NbRh$_4$Al (F$\bar{4}$3m)
functional: HSE06
remark: without LO-TO splitting
maximum zone-center phonon frequency (no LO-TO splitting): 364 cm^-1

NbNi$_2$CoAl$_2$ (Pmma)
functional: SevenNet-0 (machine-learned potential)
remark: without LO-TO splitting
maximum zone-center phonon frequency (no LO-TO splitting): 358 cm^-1

Ca$_4$P$_2$HBr (R$\bar{3}$m)
functional: PET-OMat-S+D3(BJ) (machine-learned potential)
remark: without LO-TO splitting
maximum zone-center phonon frequency (no LO-TO splitting): 720 cm^-1

LaPtAuGa2 (P4/nmm)
functional: PET-MAD-S 1.6 (machine-learned potential)
remark: without LO-TO splitting
maximum zone-center phonon frequency (no LO-TO splitting): 196 cm^-1

Na$_3$Nb$_2$S$_{11}$ (C2/c)
functional: PET-OMAD-S (machine-learned potential)
remark: without LO-TO splitting
maximum zone-center phonon frequency (no LO-TO splitting): 510 cm^-1

MnGe$_3$S$_2$Te$_2$ (R$\bar{3}$m)
functional: MACE-MPA-0 (machine-learned potential)
remark: without LO-TO splitting
maximum zone-center phonon frequency (no LO-TO splitting): 216 cm^-1

C6H3F3 (C2/c), at 1.5 GPa
functional: r²SCAN+D3(BJ)
remark: without LO-TO splitting
maximum zone-center phonon frequency (no LO-TO splitting): 3263 cm^-1

Mg$_2$CdHg$_4$Te$_7$ (R3m)
functional: PET-MAD-S 1.6 (machine-learned potential)
remark: without LO-TO splitting
maximum zone-center phonon frequency (no LO-TO splitting): 268 cm^-1